Simulation summary

CH3CH2CH2C* → CH3CH2CHC* + H* on Co(0001) by harmonic transition-state theory on RPBE//rev-vdW-DF2 → log10(k_1/s⁻¹), forward step, T = 200 °C 6.4, log10(k_1/s⁻¹), forward step, T = 300 °C 7.6, log10(k_1/s⁻¹), forward step, T = 400 °C 8.4, log10 k_b (s⁻¹ per site, unit coverages) at 300 °C 8.1
gas-phase reaction Ag(NEt2) → AgH + EtN=CHMe by transition-state theory on PBE0-D3(BJ) (remark: not checked against measurements) → base-10 logarithm of the high-pressure limiting rate constant (in s⁻¹) at 200 °C -3.3, base-10 logarithm of the high-pressure limiting rate constant (in s⁻¹) at 300 °C -0.3, base-10 logarithm of the high-pressure limiting rate constant (in s⁻¹) at 400 °C 1.8
m-HfO2, H(O) center, threefold-coordinated O site, -1 charge state, off-center H, free-carrier scattering neglected, defect concentration 1×10²⁰ cm⁻³, directionally averaged by HSE06 (partly with r2SCAN force constants) + T-matrix and Boltzmann transport (remark: the same calculation in r2SCAN missed its lab check on dopants that give free carriers; the defect's scattering is probably a little low; the change in the bonds probably reaches beyond the atoms calculated; the host's anharmonic force constants fit less well than usual; rough, as an atom is too loosely held to be harmonic) → lattice thermal conductivity (LTC) at T = 200 K 13.9 W/(m·K), lattice thermal conductivity (LTC) at T = 400 K 7.69 W/(m·K), lattice thermal conductivity (LTC) at T = 600 K 5.51 W/(m·K)
regular O atom near the interface of amorphous Al2O3 on β-Ga2O3(-201), 5.0 Å into the amorphous Al2O3 from interface 1, total charge +1, reaction: O-H → H on another O, sought towards the channel's middle by r2SCAN + transition-state theory with a kT/h prefactor (remark: one path at one site in one model; the products have a lower arrangement; not checked against measurements) → log10 k_r (s⁻¹, ZPE-corrected, T = 125 °C) 7.2, log10 k_r (s⁻¹, ZPE-corrected, T = 400 °C) 9.8
reduced-density amorphous InGaZnO4 (ρ = 5.53 g cm⁻³), O atom (bonded to 1 In, 1 Ga and 2 Zn; 3.24 Å from the defect) at interstitial H (charge +1; as a hydroxyl; nearest metals Zn at 2.5 Å, Ga at 2.7 Å, In at 2.8 Å, Zn at 2.9 Å and Zn at 3.0 Å) by HSE06 on r2SCAN geometries (remark: such values missed their lab check; a learned potential made the glass) → ¹⁷O quadrupolar coupling constant C_Q 3.13 MHz
gaseous BaBr⁻, singlet, anion of: barium monobromide by ωB97X-D3(BJ) → Ba–Br distance 2.856 Å
non-crystalline ZrO2, reaction Zr-O + H2O → Zr-OH + H-O of one molecule with one Zr-O bond, one bond chosen as representative, 2.02 Å long, coordination 7 O at the attacked Zr and 3 Zr at the leaving O, angles to the bond at that O 107° and 145° by PBE0-D3(BJ) on r2SCAN+rVV10 geometries (remark: barely checked against measurements; a learned potential made the glass; other bonds change too; probably about 0.2 eV too low, to judge by coupled cluster on molecules; the search is unsure in glasses with a metal; the attacked bond doesn't fully break) → barrier height ΔE‡ relative to the infinitely separated molecule and glass 1.27 eV
CH3CH2C(O)CHCHCCH* → CH3CHC(O)CHCHCCH* + H* on Mo(110) by rev-vdW-DF2 (remark: not checked against measurements) → reaction energy with each species adsorbed separately -0.37 eV
gas-phase abstraction Ni(acac)2 + Cl → Ni(CH3C(O)CHC(CH2)O)(acac) + HCl, acac: acetylacetonate by transition-state theory with Eckart tunneling on ωB97M-V//ωB97X-D3(BJ) (remark: not checked against measurements; a ground state's spin is unsure) → log10 of the bimolecular rate constant in cm³/(molecule·s) at 100 °C (high-pressure limit) -11.2, log10 of the bimolecular rate constant in cm³/(molecule·s) at 200 °C (high-pressure limit) -11.4, log10 of the bimolecular rate constant in cm³/(molecule·s) at 300 °C (high-pressure limit) -11.5, log10 of the bimolecular rate constant in cm³/(molecule·s) at 400 °C (high-pressure limit) -11.5
Zn4NaSb3 (P6_3/mmc, no. 194), DFT-r2SCAN optimised crystal structure by PBEsol + Boltzmann transport with a constant mean free path (remark: the same calculation in r2SCAN missed its lab check; its Fermi surface is small, so slight doping could change this greatly; it has a gap, or nearly one, in some functional, so may be no metal; the mean Hall coefficient's sign depends on the scattering that is assumed; may not be converged; so anisotropic that a polycrystal's value can lie far from the mean) → low-field ordinary Hall constant at 295 K for a field applied along the a direction (positive if hole-like) 114 ×10⁻¹⁰ m³/C, low-field ordinary Hall coeff. (295 K, B ∥ c, n-type negative) 215 ×10⁻¹⁰ m³/C, ordinary Hall coefficient R_0 in the weak-field limit at 295 K, averaged over directions (negative for electron-like carriers) 148 ×10⁻¹⁰ m³/C
amorphous In-Ga-Zn oxide (In:Ga:Zn = 2:1:2), O atom (bonded to 2 In, 1 Ga and 1 Zn; 2.67 Å from the defect) at an O vacancy holding one H (charge -1; as H on metal; the missing O was bonded to 3 In; nearest metals In at 2.1 Å, In at 2.1 Å, In at 2.2 Å, Ga at 3.3 Å and In at 3.3 Å) by HSE06 on r2SCAN geometries (remark: such values missed their lab check; a learned potential made the glass; metals trap two of the electrons, and in HSE06 such forms are almost never as stable as charge +1) → ¹⁷O quadrupolar coupling constant C_Q -2.92 MHz
γ-surface point at 50% of the 1/3[1-100] slip vector on (0001) in a disordered hcp Ti0.917Al0.083 alloy, solute atoms not allowed to segregate by r2SCAN meta-GGA (remark: rough) → excess volume of the fault per unit area 0.07 Å
bond-breaking step that turns adsorbed PF2 into adsorbed PF plus fluorine adatom on Al/Ni-terminated NiAl(110) by harmonic transition-state theory on r2SCAN+rVV10//rev-vdW-DF2 (remark: the same calculation in rev-vdW-DF2 missed its lab check on barriers) → log10(k_1/s⁻¹), forward step, T = 200 °C 11.3, log10(k_1/s⁻¹), forward step, T = 300 °C 11.4, log10(k_1/s⁻¹), forward step, T = 400 °C 11.6, log10 k_b (s⁻¹ per site, unit coverages) at 300 °C 4.6
breaking of the Si-N bond in a cluster model of SiCN, Si(OH)3-NHCH3, on reaction with H3PO4 in the aqueous phase, with 3 extra explicit water molecules and 1 M etchant, via an associative route by LC-ωPBE-D3(BJ)/SMD//B3LYP-D4 (remark: this method missed its lab check; the change with temperature is unreliable; ωB97M-V's Si-N barriers are far below those from measured etch rates) → log10 of the reaction rate per bond in 1/s from the Eyring equation at 80 °C with 1 M etchant 7.9, log10 of the reaction rate per bond in 1/s from the Eyring equation at 160 °C with 1 M etchant 9.0
(0001) surface of β-Si3N4 with NH2 and NH coverages of 6.0 and 6.0 nm⁻², N atom (in ClH3NSi; bonded to 2 H and Si; accepting an H bond from N) of the adsorbed product of the step N-SiHCl2* + NH3 → N-SiHCl(NH2)* + HCl (earlier: SiHCl3 binds at N-H and loses Cl as HCl), coverage = 0.67/nm2 by PBEsol ΔSCF on r2SCAN+rVV10 geometries (remark: not checked against measurements; the product may have lower forms) → N 1s chemical shift referenced to the nitrogen atom bonded to 3 H in the free NH3 molecule -2.14 eV
gas-phase dissociative electron attachment e⁻ + InCl2(Me-amd) → InCl2⁻ + Me-amd, Me-amd: N,N'-dimethylacetamidinato by r2SCAN-D4//ωB97X-D3(BJ) (remark: not checked against measurements) → thermodynamic energy threshold E_thr at 0 K 0.06 eV
gas-phase dissociation TiCp2Me⁺ → TiCp2 + CH3⁺ by ωB97M-V//ωB97X-D3(BJ) (remark: not checked against measurements) → reaction energy for dissociation at 0 K 5.44 eV
gas-phase ion-pair formation e⁻ + Hdmap → dmap⁺ (rearranged) + H⁻ + e⁻, parent molecule: 1-dimethylamino-2-propanol, dmap: 1-dimethylamino-2-propoxyl radical by ωB97M-V//ωB97X-D3(BJ) (remark: not checked against measurements) → thermodynamic energy threshold E_thr at 0 K 8.44 eV
isolated neutral S–Tl atom pair, lowest-energy state found, with respect to the isolated atoms by scalar-relativistic Hartree-Fock (remark: not checked against measurements; lacks spin-orbit coupling, which matters here) → interaction energy at a separation of 1.6 Å 11.16 eV, interaction energy at a separation of 1.8 Å 3.450 eV, interaction energy at a separation of 2 Å 0.207 eV, interaction energy at a separation of 2.2 Å -0.988 eV
wurtzite AlN alloyed with Hf at 4.17% of the metal sites and C at 4.17% of the non-metal sites, stress-free, single Al46Hf2C2N46 special quasirandom structure, lowest-barrier path found without constraints for polarization reversal in 48 formula units by DFT (PBEsol) (remark: not checked against measurements) → ferroelectric switching barrier 80.0 meV per formula unit
gas-phase reaction PH2(tBu) + H2O → PH(tBu)(OH) + H2 by ωB97M-V//PBE0-D3(BJ) (remark: not checked against measurements) → ΔH_298K for the reaction 5.9 kJ mol⁻¹, ΔG_rxn at 298 K and 1 bar 14 kJ mol⁻¹, ΔG_rxn at 500 K and 1 bar 19 kJ mol⁻¹, ΔG_rxn at 700 K and 1 bar 23 kJ mol⁻¹
Co_6 cluster on monolayer WS2, lowest-energy 3D or upright configuration by r2SCAN+rVV10 → shortest Co-Co bond length in the cluster 2.34 Å, shortest interatomic distance to S in the surface 2.10 Å, overall charge state of the cluster from Bader charge analysis 1.08 e, sum of the Hirshfeld spin moments of the cluster atoms 11.7 μB, cluster–support adhesion energy, E_adh (gas-phase cluster fixed in the adsorbed geometry as reference, positive for binding) 4.07 eV
aqueous Si–Cl bond cleavage in Si(OH)3-Cl by H2O with the assistance of HF, 3 additional explicit water molecules, 1 M etchant, direct pathway without adduct formation by ωB97M-V/SMD//B3LYP-D4 (remark: this method missed its lab check) → gas-phase electronic contribution to the activation free energy at 25 °C -17.0 kJ mol⁻¹, continuum solvation correction ΔΔG_solv to the free-energy barrier at 25 °C 4.3 kJ mol⁻¹, zero-point energy contribution to the Gibbs free energy of activation at 25 °C 8.9 kJ mol⁻¹, thermal enthalpy term ΔH‡_therm of the Gibbs energy of activation at 25 °C -1.8 kJ mol⁻¹, entropic contribution (−TΔS‡) to the Gibbs free energy of activation at 25 °C 56.9 kJ mol⁻¹
amorphous SiO2 with a surface OH density of 4.1 nm⁻², band of the antisymmetric C-H stretch of CH3 bonded to N (mixed with the antisymmetric C-H stretch of CH3 bonded to Si; the lower in wavenumber of 2 such; one mode per cell) at the reacting site before the step O-H* + O-SiMe2(NMe2)* → (O)2SiMe2* + HNMe2 (earlier: SiMe2(NMe2)2 binds at O-H and loses NMe2 as HNMe2), in-plane cell area of 1.5 nm² by rev-vdW-DF2 (remark: not checked against measurements; one small patch, and a learned potential made the glass) → IR intensity per cell with the field normal to the surface 1.3 km/mol